DFT results

r²SCAN on r²SCAN+rVV10 geometries gives a C atom (bonded to N and 3 C; one of 2 alike) of intact adsorbed SiH2(NHtBu)2 on hydroxylated monoclinic HfO₂(1̄11) surface (2.3 terminal OH/nm², 2.3 bridging OH/nm²) (adsorbed at an areal density of 0.76/nm²) a Bader effective charge of carbon in the ground state of 0.39 e, a final-state partial charge on C from Bader analysis, including the charge of the core hole of -0.69 e and an extra electrons in the adsorbate's Bader volumes with the core hole relative to the ground state (overestimate of charge transfer) of 0.15.
ωB97M-V//ωB97X-D3(BJ) predicts that gaseous TiEtCl2 (name: dichloro(ethyl)titanium) (remark: not checked against measurements) has an IE_v of 7.94 eV, an adiabatic ionization potential of 7.72 eV, a vertical electron affinity EA_v of 0.90 eV, an AEA (anion rearranges) of 1.52 eV and a vertical detachment energy of the rearranged negative ion of 1.94 eV.
harmonic transition-state theory on rev-vdW-DF2 gives CH₂CH₂I* + O* → CH₂ICH* + OH* on Ru(0001) (remark: this method missed its lab check on barriers; only an estimate, as no saddle converged; a reactant or product has no intact minimum) a log10 of the reverse rate coefficient in s⁻¹ per surface site at 300 °C, for unit coverages of the reacting species of 9.7.
DFT-PBEsol gives adsorbed Ti cluster of size n = 5 on Cu(100) (lowest total energy among the structures sampled, no cluster-surface reaction) (remark: the same calculation in r2SCAN+rVV10 missed its lab check) a binding energy per atom relative to isolated adatoms (positive = bound) of 0.81 eV, a reaction energy for cluster(N) → cluster(N−1) + isolated adatom, all adsorbed of 0.87 eV, an energy per atom above the bulk-metal reference of 0.88 eV, a cohesive energy per atom of the adsorbed cluster, including its bonding to the surface, vs. free atoms (positive = bound) of 4.95 eV and a fragmentation energy, N → 3 + 2 atoms, both fragments adsorbed of 1.11 eV.